Formula, System, Theory, Conduction band minimum below the vacuum level [eV]
gold(I) chloride, two-dimensional (2D) nanosheet, SCAN, 3.15